Simulation summary

We ran LDA on tetragonal La₂SnSe (space group P4/mmm) and found that its density of states within about 0.2 eV of the Fermi level is 0.289 states/eV per atom and its mean Fermi velocity is 4.269 10⁵ m/s.
When monoclinic Fe₅Rh (space group C2/m) is calculated with PBEsol, the density of states within about 0.2 eV of the Fermi level is 0.880 states/eV per atom, the spin polarisation near the Fermi level is 14.98 %, the shear modulus (Hill average) is 89.63 GPa, the Young's modulus (Hill average) is 232.6 GPa, the largest spin moment on one atom is 2.599 μB and the Poisson's ratio (Hill average) is 0.298.
When tetragonal Zr₃In₂Si (space group P4/mmm) is calculated with r2SCAN, the density of states within about 0.2 eV of the Fermi level is 0.552 states/eV per atom, the Drude plasma energy (mean over directions) is 4.246 eV, the Drude plasma energy (in the basal plane) is 5.034 eV, the Drude plasma energy (along c) is 1.849 eV, the resistivity times mean free path, ρλ (mean over directions) is 15.95 10⁻¹⁶ Ω m² and the resistivity times mean free path, ρλ (in the basal plane) is 11.58 10⁻¹⁶ Ω m².
We ran HSE06+D3(BJ) on trigonal VTaCSe₂ (space group P3m1) (biaxially strained by +1.5% in the (11-20) plane, cell otherwise fixed) and found that its density of states within about 0.2 eV of the Fermi level is 0.167 states/eV per atom, its energy relative to the unstrained cell is 4.694 meV/atom and its mean in-plane stress, positive in tension is 3.173 GPa.
We ran rSCAN on cubic CuGaGe (space group F-43m) and found that its density of states within about 0.2 eV of the Fermi level is 0.302 states/eV per atom and its mean Fermi velocity is 11.44 10⁵ m/s.
We ran OFR2 on tetragonal PbGeTe₄ (space group I422) (biaxially strained by +1% in the (001) plane, cell otherwise fixed) and found that its density of states within about 0.2 eV of the Fermi level is 0.158 states/eV per atom, its energy relative to the unstrained cell is 1.949 meV/atom and its mean in-plane stress, positive in tension is 1.187 GPa.
We ran LDA on orthorhombic PdAg₅ (space group Cmmm) (+1.6% (100) biaxial strain) and found that its density of states within about 0.2 eV of the Fermi level is 0.285 states/eV per atom.
We ran optB88-vdW on rhombohedral Y₂Rh₃Al (space group R-3m) and found that its density of states within about 0.2 eV of the Fermi level is 0.448 states/eV per atom.
We ran AM05 on BaCd4La (space group F-43m) and found that its density of states within about 0.2 eV of the Fermi level is 0.722 states/eV per atom.
We ran r2SCAN on TaMo5 (space group Cmmm) (at 15 GPa) and found that its density of states within about 0.2 eV of the Fermi level is 0.458 states/eV per atom.
We ran WC on TaVGa2 (space group Amm2) (-0.8% biaxial strain in the (001) plane) and found that its density of states within about 0.2 eV of the Fermi level is 0.351 states/eV per atom and its mean Fermi velocity is 3.582 10⁵ m/s.
When monoclinic TaAu (space group P2₁/m) (in the VAu lattice) is calculated with HSE06 (remark: doubtful), the density of states within about 0.2 eV of the Fermi level is 0.535 states/eV per atom.